Simulation summary

| compound | system | functional | minimum N–Mo separation [Å] | Bader charge of the N solute [e] | normal expansion relative to the clean grain boundary [Å] |
|---|---|---|---|---|---|
| N at the Σ9 (114)[1-10] symmetric tilt grain boundary in bcc Mo | interstitial site, solute coverage 1.19 atoms/nm² | r²SCAN | 2.15 | -1.52 | 0.05 |